First-principles data

* VTi2CN2 [#156], neutral titanium vacancy (next to 6 N), 24-atom supercell, elemental reference states: PET-OMAD-S (machine-learned potential) formation energy E_f 3.90 eV
* NiBrI [R3m], neutral Ni vacancy, 24-atom cell, from the pure elements: PBE+D3(BJ) formation energy E_f 0.83 eV
* MoTaS4 [#187], neutral tantalum vacancy, 24-atom supercell, elemental reference states: SevenNet-l3i5 (machine-learned potential) (remark: doubtful: it includes the strain energy of another functional's geometry) formation energy E_f 4.92 eV
* Hf3SSe5 [Cm], neutral Se vacancy (site 1 of 5), 27-atom cell, from the pure elements: r²SCAN+D3(BJ) formation energy E_f 4.01 eV
* ordered Sn0.25Ge0.25Si0.5O2 [#44], neutral oxygen vacancy (site 3 of 4), 36-atom supercell, elemental reference states: PBE+D3 (remark: doubtful: it includes the strain energy of another functional's geometry) formation energy E_f 4.80 eV
* ordered Si0.5Ge0.5 [#38], neutral silicon-on-germanium antisite defect (next to 1 Ge and 3 Si), -1.2% biaxial strain in the (100) plane (cubic {110}), 32-atom supercell, Ge-rich conditions: MACE-MPA-0 (machine-learned potential) formation energy E_f -0.08 eV
* ordered Sn0.5Ge0.25Si0.25O2 [#12], neutral oxygen vacancy (next to 1 Ge and 2 Sn), 36-atom supercell, elemental reference states: DFT (LDA) formation energy E_f 4.08 eV
* Ga2InN3 [#186], neutral nitrogen vacancy (next to 1 Ga and 3 In), 36-atom supercell, elemental reference states: revPBE+D3 (remark: doubtful: it includes the strain energy of another functional's geometry) formation energy E_f 1.43 eV
* GaIn2As2Sb [#156], neutral indium vacancy (next to 4 As), 24-atom supercell, elemental reference states: PET-OMat-S (machine-learned potential) formation energy E_f 2.70 eV
* B1 PbSe, neutral lead vacancy, Pb-rich environment, 32 atoms per supercell: DFT-PBE formation energy E_f 2.25 eV
* PtZrSn2S4Se4, neutral tin-on-selenium antisite defect (next to 2 Sn and 1 Zr) in a sheet, 36-atom supercell, elemental reference states: DFT-PBE (remark: doubtful: it includes the strain energy of another functional's geometry) formation energy E_f 1.61 eV
* Pt3SnS2Se6 [#156], neutral platinum vacancy (site 1 of 3), 36-atom supercell, elemental reference states: r²SCAN+D3(BJ)-ATM (remark: doubtful: it includes the strain energy of another functional's geometry) formation energy E_f 4.22 eV
* CoIrYSi2 [#119], neutral yttrium-on-cobalt antisite defect, 25-atom supercell, elemental reference states: MACE-MPA-0 (machine-learned potential) formation energy E_f 2.57 eV
* InSc2YN4 [#10], neutral indium-on-scandium antisite defect (site 1 of 2), 32-atom supercell, elemental reference states: DFT (LDA) (remark: doubtful: it includes the strain energy of another functional's geometry) formation energy E_f 4.68 eV
* YIn2GaO6 [R3], neutral In vacancy (site 1 of 2), 40-atom cell, from the pure elements: DFT-PBE formation energy E_f 8.13 eV
* Ga5Al2As7 [Cm], neutral As interstitial, 42-atom cell, from the pure elements: DFT-r2SCAN (remark: doubtful: it includes the strain energy of another functional's geometry) formation energy E_f 3.63 eV
* Ta2YLaO8 [#3], neutral yttrium-on-tantalum antisite defect (site 2 of 2), 24-atom supercell, elemental reference states: revTPSS (remark: doubtful: it includes the strain energy of another functional's geometry) formation energy E_f 3.98 eV
* SbInSe2Te [#160], neutral selenium-on-antimony antisite defect, 35-atom supercell, elemental reference states: PBE+D3(BJ) (remark: doubtful) formation energy E_f 1.44 eV
* Sn4Si4C5Ge3 [Pm], neutral Ge-on-Si antisite (site 2 of 4), 32-atom cell, from the pure elements: DFT-PBEsol formation energy E_f 0.72 eV
* SnSi5Ge6 [Pmm2], neutral Sn-on-Ge antisite (site 4 of 4), 24-atom cell, from the pure elements: MACE-MPA-0 (machine-learned potential) formation energy E_f 0.35 eV
* ordered Ga0.5Al0.5P [#156], neutral phosphorus-on-gallium antisite defect, 36-atom supercell, elemental reference states: PBE+D3(BJ) (remark: doubtful: it includes the strain energy of another functional's geometry) formation energy E_f 2.54 eV
* Sn3TiS8 [#166], neutral tin vacancy, 24-atom supercell, elemental reference states: DFT-PBEsol formation energy E_f 1.96 eV
* ordered W0.5Mo0.5Se2 [#187], neutral molybdenum-on-tungsten antisite defect, biaxially strained by +0.75% in the (0001) plane, supercell of 24 atoms, pure-element chemical potentials: r²SCAN+rVV10 (remark: doubtful: it includes the strain energy of another functional's geometry) formation energy E_f -0.46 eV
* LaTe3, neutral tellurium vacancy (4-fold site) in a sheet, Te-rich environment, 32 atoms per supercell: DFT-PBEsol formation energy E_f 0.80 eV